Simulation summary

Crystal & Symmetry & System & Theory & Result \\
\hline
Cd3Hg3S2Te4 & Pm & Se substituting for Te (site 2 of 4), 1 in 8 & PET-MAD-S 1.6 (machine-learned potential) & substitution energy E$_{sub}$ -0.22 eV \\
hexagonal Nb$_3$Te$_4$ & P6$_3$/m, hexagonal & vanadium-on-Nb substitution, 1 of 12 replaced & r2SCAN+D3(BJ) & density of states within about 0.4 eV of the Fermi energy 0.428 states/eV per atom \\